Calculated properties

AgNi4SbSn2 (I4/mmm)
functional: HSE06
calculated VBM–CBM gap: 0.00 eV